DFT results

| Formula | Symmetry | System | expt. | Method | Remark | Result |
|---|---|---|---|---|---|---|
| ScCu3In2O6 | C2/m | -0.75% uniaxial strain along [100] | - | GGA-PBE | - | strain energy 0.456 meV per atom; longitudinal stress in uniaxial tension (+) or compression (−) -1.356 GPa |
| ordered In₀.₅Ga₀.₅P | R3m, No. 160 | with the lattice vectors of InGaAs₂ | unstrained In0.5Ga0.5P (CuPt-ordered, R3m): band gap 1.8 eV (298 K, spontaneously ordered sample, approximate value) | PBE+D3(BJ) | doubtful: the gap is so narrow that the bands may be crossed or inverted | computed direct gap E_g,dir 0.075 eV |